Within r²SCAN+D4, tetragonal AlOF (#109) is found to have a heat of formation of -3.43 eV/atom.
Measurements on PdCl2 (Pnnm) find a formation enthalpy of -41.39 kcal/mol (orthorhombic, 298 K). α-PdCl2 (#58) was studied in optB86b-vdW, where its heat of formation equals -0.60 eV/atom.
monoclinic TlCs5Te3 (#8) was studied in GGA-PBE, where its heat of formation equals -0.90 eV/atom.
Within GGA-PBE, hexagonal PtMgSm (#189) is found to have a heat of formation of -0.91 eV/atom.
Within GGA-PBE, cubic InCo3N (#221) is found to have a heat of formation of -0.02 eV/atom.
triclinic Y3NCl6 (#2) was studied in r²SCAN+rVV10, where its heat of formation equals -2.57 eV/atom.
Within GGA-PBE, hexagonal WSi2N4 (#194) is found to have a heat of formation of -0.90 eV/atom.
monoclinic TaAgSiO5 (#15) was studied in GGA-PBE, where its heat of formation equals -2.28 eV/atom.